DFT results

## hydrogen interstitial (H_i) in a-In-Ga-Sn-O with In:Ga:Sn = 4:1:1
DD-PBE0 results
remark: a learned potential made the glass; not checked against measurements
standard deviation σ over samples of the transition energy level ε(+1/-1), based on the energetically preferred site of each charge state, with q = -1 limited to hydride geometries: 0.12 eV